DFT results

1. hexagonal lanthanum oxide, N$_{\mathrm{O}}$-N$_{\mathrm{O}}$ complex, charge +2, spin 1, on the O site with 6 La at a mean 2.73 Å and the O site with 4 La at a mean 2.39 Å, about Cs symmetry, nucleus: La with 6 O at 2.31 to 2.75 Å and 1 N at 2.70 Å, 2.7 Å from the atom with the most spin: DFT-HSE06 (remark: the isotropic part lacks core polarization) isotropic part of the ¹³⁹La hyperfine tensor 31.5 MHz, ¹³⁹La dipolar hyperfine term A$_{dip}$ (A∥ = A$_{iso}$ + 2A_dip) 7.09 MHz